We ran PET-OMAD-S (machine-learned potential) on YSn3Sb4 (yttrium tin antimonide) (Pm-3m, cubic) (remark: doubtful: the cell and its end members may not have kept one structure) and found that its energy of mixing from SnSb and YSb in the Fm-3m structure is 84.39 meV/atom.